Calculated properties

YAuGe in P63mc
functional: r2SCAN
density: 9.01 g/cm³
energy above competing phases: 74 meV/atom
cohesive energy: 4.65 eV/atom
states at Fermi level: 0.082 per eV per atom

CsAgCrF₆ in No. 74
functional: r2SCAN+rVV10
largest atomic moment: 2.09 μB
magnetisation: 0.16 T
size of the spin polarisation at Fermi level: 100 %
lead of parallel spins over the best other order: 17 meV per magnetic atom

Co₂P₄O₁₃ in No. 11
functional: r2SCAN+U
density: 3.33 g/cm³
energy above competing phases: 133 meV/atom

K₂CaBeP₂ in No. 72
functional: r2SCAN
magnetic moment: 0.0 μB/atom